Computed values

PBE run on As2 Ga1 In2 Sb1 [P3̄m1, no. 164], (0001) biaxial strain, ε∥ = -2.4%, ε⊥ = 0 finished: calculated energy band gap = 0.00 eV
LDA run on In4 S2 Se1 Te1, 2D sheet (remark: doubtful) finished: ionization potential = 5.69 eV
PBEsol run on Cr2 Ta1 [P6₃/mmc, no. 194], at 5 GPa finished: frequency of the lowest Γ-point optical mode (negative values denote imaginary frequencies) = 88.30 1/cm
PBEsol+SOC run on tungsten diarsenide [P6₃/mmc, no. 194] finished: cell volume per atom = 19.0 Å^3/atom
PBEsol run on Al1 B1 N1 P1 [P3m1, no. 156], biaxial ε∥ = -3%, (0001) plane finished: a-axis length = 3.060 Å, c-axis length = 5.356 Å, calculated density = 3.164 g cm⁻³, mean distance to the closest neighbouring atom = 1.742 Å, smallest first-neighbour distance of boron = 1.587 Å, distance from B to its farthest first-shell neighbor = 1.587 Å
mBJ run on Hf3ZrSe8 [P-42m] finished: average electron effective mass = 0.32 mₑ
LDA run on Cu3 Ti2 V1 [P3m1, no. 156], at 6 GPa finished: a-axis length = 2.538 Å, c-axis length = 13.18 Å, calculated density = 7.618 g cm⁻³, mean distance to the closest neighbouring atom = 2.521 Å
MACE-MPA-0 (machine-learned potential) run on zirconium orthogermanate [P2/c, no. 13] finished: ΔHf = -2.56 eV per atom